Computed values

low-cristobalite SiO₂(101) carrying 4.9 single (Q³) SiOH groups per 100 Å², reaction O-Al(iBu)2* + H2O → O-Al(iBu)(OH)* + isobutane (co-reactant's ligand exchange; following O-H* + Al(iBu)3 → O-Al(iBu)2* + isobutane; the grafted Al is bonded to one O and one OH of the surface), 1.63 nm² supercell by transition-state theory on r²SCAN+rVV10 (remark: this method missed its lab check on barriers) -> log10 of the pseudo-first-order rate constant (s⁻¹) for reaction of a free site with the gas at 1 Torr and 400 °C 4.7, log10 of the first-order rate constant in s⁻¹ for barrier crossing from the adsorbed state at 100 °C 5.9, log10 of the first-order rate constant in s⁻¹ for barrier crossing from the adsorbed state at 200 °C 7.3, log10 of the first-order rate constant in s⁻¹ for barrier crossing from the adsorbed state at 300 °C 8.1, log10 of the first-order rate constant in s⁻¹ for barrier crossing from the adsorbed state at 400 °C 8.7
germanium (100) surface in the 2×1 reconstruction with one hydrogen atom at each end of every dimer, etch step (*Ge)2(*GeH)GeH + NF2(g) → (*Ge)2(*GeH)Ge• + NHF2(g) (NF2• taking H), 1.28 nm² surface cell by transition-state theory on r²SCAN+rVV10 (remark: this method missed its lab check on barriers; semilocal DFT tends to lower or remove radicals' barriers) -> log₁₀[r(1 Torr, 25 °C)/s⁻¹] for reaction from the gas phase (r per free site) 0.4, log₁₀[r(1 Torr, 250 °C)/s⁻¹] for reaction from the gas phase (r per free site) 1.4, log₁₀[r(1 Torr, 600 °C)/s⁻¹] for reaction from the gas phase (r per free site) 2.1, base-10 logarithm of the first-order rate constant in s⁻¹ for reaction of the adsorbed reactant at 25 °C 8.0, base-10 logarithm of the first-order rate constant in s⁻¹ for reaction of the adsorbed reactant at 250 °C 9.6
silicon (100) surface in the 2×1 reconstruction with one hydrogen atom at each end of every dimer, etch step (*Si)2(*SiH)Si• + C2F6(g) → (*Si)2(*SiH)SiF + CF3(CF2)(g) (the dangling bond taking F from C2F6), 1.18 nm² surface cell by transition-state theory on HSE06-D3(BJ)//r²SCAN+rVV10 with a ωB97M-V cluster correction (remark: r2SCAN+rVV10 missed its lab check on barriers; semilocal DFT tends to lower or remove radicals' barriers) -> log₁₀[r(1 Torr, 25 °C)/s⁻¹] for reaction from the gas phase (r per free site) -19.7, log₁₀[r(1 Torr, 250 °C)/s⁻¹] for reaction from the gas phase (r per free site) -10.2, log₁₀[r(1 Torr, 600 °C)/s⁻¹] for reaction from the gas phase (r per free site) -4.9, base-10 logarithm of the first-order rate constant in s⁻¹ for reaction of the adsorbed reactant at 25 °C -10.8, base-10 logarithm of the first-order rate constant in s⁻¹ for reaction of the adsorbed reactant at 250 °C -0.4
hydrogen-passivated (2×1) reconstruction of the germanium (001) surface, outside the reaction site, reaction SiH2Cl2(g) → SiHCl2* + H* (dissociative adsorption; SiHCl2 goes to the Sn atom and H to the Ge atom) at the two atoms of one dimer (bare Ge and bare Sn), 2.56 nm² surface cell by transition-state theory on r²SCAN+rVV10 (remark: this method missed its lab check on barriers; one fragment hasn't reached its own site; the saddle may be that of another motion) -> log10 of the gas-surface reaction rate in s⁻¹ per free site at a reactant gas pressure of 1 Torr and 300 °C 0.9, log10 of the gas-surface reaction rate in s⁻¹ per free site at a reactant gas pressure of 1 Torr and 400 °C 1.0, log10 of the gas-surface reaction rate in s⁻¹ per free site at a reactant gas pressure of 1 Torr and 500 °C 1.1, log k (base 10, s⁻¹) relative to an intermediate as the starting state, T = 300 °C 8.2, log k (base 10, s⁻¹) relative to an intermediate as the starting state, T = 400 °C 8.9, log k (base 10, s⁻¹) relative to an intermediate as the starting state, T = 500 °C 9.4
wurtzite ZnO(0001) with a bridging hydroxyl coverage of 5.6 OH/nm², reaction O-Sn(NMe2)3* + H2O → O-Sn(NMe2)2(OH)* + HNMe2 (co-reactant's ligand exchange; following O-H* + Sn(NMe2)4 → O-Sn(NMe2)3* + HNMe2; the grafted Sn is bonded to one O and one OH of the surface), 1.08 nm² surface cell by transition-state theory on rev-vdW-DF2//r²SCAN+rVV10 (remark: r2SCAN+rVV10 missed its lab check on barriers; a higher saddle may lie on the way; the barrier may be largely the molecule's release from another site; the polar slab has an unscreened field) -> log10 of the gas-surface reaction rate in s⁻¹ per free site at a reactant gas pressure of 1 Torr and 200 °C 1.6, log10 of the gas-surface reaction rate in s⁻¹ per free site at a reactant gas pressure of 1 Torr and 300 °C 1.7, log10 of the gas-surface reaction rate in s⁻¹ per free site at a reactant gas pressure of 1 Torr and 400 °C 1.8, log₁₀ of the first-order rate constant for reaction from the adsorbed state, in s⁻¹, at 100 °C -1.6, log₁₀ of the first-order rate constant for reaction from the adsorbed state, in s⁻¹, at 200 °C 1.6, log₁₀ of the first-order rate constant for reaction from the adsorbed state, in s⁻¹, at 300 °C 3.8
clean AlN(000-1) 2x2, Al adatom model, reaction N2H4(g) → NH2* + NH2* (dissociative adsorption; NH2 goes to the Al adatom and NH2 to the N rest atom) at an adatom and the nearest rest atom (bare Al and bare N), 1.00 nm² surface cell by transition-state theory on rev-vdW-DF2//r²SCAN+rVV10 (remark: r2SCAN+rVV10 missed its lab check on barriers) -> log10 of the gas-surface reaction rate in s⁻¹ per free site at a reactant gas pressure of 1 Torr and 1600 °C 4.4, log₁₀ of the first-order rate constant for reaction from the adsorbed state, in s⁻¹, at 1100 °C 8.7, log₁₀ of the first-order rate constant for reaction from the adsorbed state, in s⁻¹, at 1350 °C 9.3, log₁₀ of the first-order rate constant for reaction from the adsorbed state, in s⁻¹, at 1600 °C 9.8
otherwise clean GaN(10-10), reaction H2(g) + C2H5* → H* + C2H6(g) (exchange with a surface group; the molecule's H atom bonds to the surface group's C atom, and the rest of the molecule stays on the surface) at a surface Ga atom, a neighbouring N bears H, 1.32 nm² cell by transition-state theory on RPBE//r²SCAN+rVV10 (remark: not checked against measurements) -> log10 of the gas-surface reaction rate in s⁻¹ per free site at a reactant gas pressure of 1 Torr and 700 °C -3.1, log10 of the gas-surface reaction rate in s⁻¹ per free site at a reactant gas pressure of 1 Torr and 900 °C -2.0, log10 of the gas-surface reaction rate in s⁻¹ per free site at a reactant gas pressure of 1 Torr and 1100 °C -1.1
hydroxylated monoclinic HfO₂(-111) surface bearing 2.3 terminal OH and 2.3 bridging OH per nm², reaction O-InMe2* + H2O → O-InMe(OH)* + CH4 (co-reactant's ligand exchange; following O-H* + InMe3 → O-InMe2* + CH4; the grafted In is bonded to one O and one OH of the surface), 1.31 nm² supercell by transition-state theory on r²SCAN+rVV10 (remark: this method missed its lab check on barriers; a higher saddle may lie on the way; a lower path may exist; the barrier may be largely the molecule's release from another site) -> log10 of the pseudo-first-order rate constant (s⁻¹) for reaction of a free site with the gas at 1 Torr and 400 °C 3.8, log10 of the first-order rate constant in s⁻¹ for barrier crossing from the adsorbed state at 100 °C -2.2, log10 of the first-order rate constant in s⁻¹ for barrier crossing from the adsorbed state at 200 °C 0.9, log10 of the first-order rate constant in s⁻¹ for barrier crossing from the adsorbed state at 300 °C 2.9, log10 of the first-order rate constant in s⁻¹ for barrier crossing from the adsorbed state at 400 °C 4.3
otherwise clean GaN(10-10) surface with a lone Si atom in the nearest same-kind top site that isn't bonded to the site, reaction NH3(g) + CH3* → NH2* + CH4(g) (exchange with a surface group; the molecule's H atom bonds to the surface group's C atom, and the rest of the molecule stays on the surface) at a surface Ga atom, neighbouring N site occupied by H, cell area 1.32 nm² by transition-state theory on rev-vdW-DF2//r²SCAN+rVV10 (remark: not checked against measurements; a barrierless path may exist; its electronic state is in doubt) -> log10 of the gas-surface reaction rate in s⁻¹ per free site at a reactant gas pressure of 1 Torr and 1100 °C 4.5, log₁₀ of the first-order rate constant for reaction from the adsorbed state, in s⁻¹, at 700 °C 8.3, log₁₀ of the first-order rate constant for reaction from the adsorbed state, in s⁻¹, at 900 °C 9.1, log₁₀ of the first-order rate constant for reaction from the adsorbed state, in s⁻¹, at 1100 °C 9.8
H-terminated 4H-SiC(000-1) (one H per surface C atom), etch step (*Si)3CH + NF2(g) → (*Si)3C• + NHF2(g) (NF2• taking H), 0.98 nm² surface cell by transition-state theory on HSE06-D3(BJ)//r²SCAN+rVV10 (remark: this method missed its lab check on barriers; on the hexagonally stacked one of this polytype's two terraces; semilocal DFT tends to lower or remove radicals' barriers; the products lie above the transition state) -> log₁₀[r(1 Torr, 25 °C)/s⁻¹] for reaction from the gas phase (r per free site) -9.9, log₁₀[r(1 Torr, 250 °C)/s⁻¹] for reaction from the gas phase (r per free site) -4.5, log₁₀[r(1 Torr, 600 °C)/s⁻¹] for reaction from the gas phase (r per free site) -1.5
bare (110)-oriented GaSb substrate, etch step *SbH + HF(g) → F (on 1 Ga) + *SbH-H (HF splitting its H-F bond; once the site has reacted with 1 HF), 1.58 nm² surface cell by transition-state theory on HSE06-D3(BJ)//r²SCAN+rVV10 (remark: not checked against measurements) -> log₁₀[r(1 Torr, 25 °C)/s⁻¹] for reaction from the gas phase (r per free site) -4.5, log₁₀[r(1 Torr, 250 °C)/s⁻¹] for reaction from the gas phase (r per free site) -1.4, log₁₀[r(1 Torr, 600 °C)/s⁻¹] for reaction from the gas phase (r per free site) 0.4, base-10 logarithm of the first-order rate constant in s⁻¹ for reaction of the adsorbed reactant at 25 °C -4.0, base-10 logarithm of the first-order rate constant in s⁻¹ for reaction of the adsorbed reactant at 250 °C 3.4, base-10 logarithm of the first-order rate constant in s⁻¹ for reaction of the adsorbed reactant at 600 °C 7.4
β-Si₃N₄(0001) with NH₂ and NH coverages of 6.0 and 6.0 nm⁻², etch step (*N)SiF3 + Cl2(g) → *NCl + SiClF3(g) (Cl2 breaking the last Si-N back bond; once the site has reacted with 2 HF; the site also has a dative bond), 1.50 nm² surface cell by transition-state theory on RPBE//r²SCAN+rVV10 (remark: r2SCAN+rVV10 missed its lab check on barriers; a higher saddle may lie on the way; a lower path may exist; other bonds change too; the reference surface relaxed to a lower form) -> log₁₀[r(1 Torr, 25 °C)/s⁻¹] for reaction from the gas phase (r per free site) -23.5, log₁₀[r(1 Torr, 250 °C)/s⁻¹] for reaction from the gas phase (r per free site) -12.5, log₁₀[r(1 Torr, 600 °C)/s⁻¹] for reaction from the gas phase (r per free site) -6.5
clean InN(0001)-2×2 with In adatoms, reaction NH3(g) → NH2* + H* (dissociative adsorption; NH2 goes to the In rest atom and H to the In adatom) at an adatom and the nearest rest atom (bare In and bare In), 1.30 nm² cell by transition-state theory on HSE06-D3(BJ)//r²SCAN+rVV10 (remark: r2SCAN+rVV10 missed its lab check on barriers; the path was followed in a higher electronic state) -> log10 of the gas-surface reaction rate in s⁻¹ per free site at a reactant gas pressure of 1 Torr and 550 °C 2.0, log10 of the gas-surface reaction rate in s⁻¹ per free site at a reactant gas pressure of 1 Torr and 700 °C 2.1, log₁₀ of the first-order rate constant for reaction from the adsorbed state, in s⁻¹, at 400 °C 1.6, log₁₀ of the first-order rate constant for reaction from the adsorbed state, in s⁻¹, at 550 °C 3.6, log₁₀ of the first-order rate constant for reaction from the adsorbed state, in s⁻¹, at 700 °C 4.9
clean GaAs(110) (ε_∥ = −1.5%), reaction PH3(g) → PH2* + H* (dissociative adsorption; PH2 goes to the Ga atom and H to the As atom) at two bonded surface atoms (bare Ga and bare As), 1.31 nm² surface cell by transition-state theory on RPBE//r²SCAN+rVV10 (remark: r2SCAN+rVV10 missed its lab check on barriers) -> log10 of the gas-surface reaction rate in s⁻¹ per free site at a reactant gas pressure of 1 Torr and 400 °C -6.7, log10 of the gas-surface reaction rate in s⁻¹ per free site at a reactant gas pressure of 1 Torr and 550 °C -4.9, log10 of the gas-surface reaction rate in s⁻¹ per free site at a reactant gas pressure of 1 Torr and 700 °C -3.7
clean InSb(110), reaction H2O(g) → OH* + H* (dissociative adsorption; OH goes to the In atom and H to the Sb atom) at two bonded surface atoms (bare In and bare Sb), 1.80 nm² cell by transition-state theory on HSE06-D3(BJ)//r²SCAN+rVV10 (remark: r2SCAN+rVV10 missed its lab check on barriers) -> log10 of the gas-surface reaction rate in s⁻¹ per free site at a reactant gas pressure of 1 Torr and 300 °C -5.7, log10 of the gas-surface reaction rate in s⁻¹ per free site at a reactant gas pressure of 1 Torr and 400 °C -4.4, log10 of the gas-surface reaction rate in s⁻¹ per free site at a reactant gas pressure of 1 Torr and 500 °C -3.4, log₁₀ of the first-order rate constant for reaction from the adsorbed state, in s⁻¹, at 300 °C -1.3, log₁₀ of the first-order rate constant for reaction from the adsorbed state, in s⁻¹, at 400 °C 0.8, log₁₀ of the first-order rate constant for reaction from the adsorbed state, in s⁻¹, at 500 °C 2.3